Task: estimate the MGGAC result for a two-dimensional crystal of monoclinic In2Sb2S3Te3 [Pm] (2 monolayers) (remark: doubtful).
Answer: work function Φ 5.35 eV

Task: estimate the r2SCAN meta-GGA result for the (100) facet of orthorhombic Zr2PtSi2Ge [Pmn21] (6.0 Å thick film).
Answer: work function Φ 4.19 eV

Q: What does DFT (PBEsol) give for the (100) facet of tetragonal Heusler FeRh2Sn (6.1 Å thick film)?
A: The work function Φ is 4.60 eV.

Q: What does r2SCAN meta-GGA give for the (010) facet of orthorhombic ZrPdSn [Pnma] (6.8 Å thick film)?
A: The work function Φ is 4.40 eV.

Q: What does r2SCAN meta-GGA give for the (101) surface of ScV2Ga4 [I4/mmm] (4.0 Å film)?
A: The work function Φ is 4.70 eV.

Q: What does SG4 give for the (110) facet of tetragonal ScZr5Ru4 [P4/mmm] (9.2 Å thick film)?
A: The work function Φ is 3.88 eV.

Q: What does HISS give for the (100) facet of tetragonal Au3Ag5 [I-4m2] (10.2 Å thick film)?
A: The work function Φ is 4.40 eV.

Q: What does BLYP give for the (111) facet of cubic Ti2Rh6B [Fm-3m] (9.0 Å thick film)?
A: The work function Φ is 4.57 eV.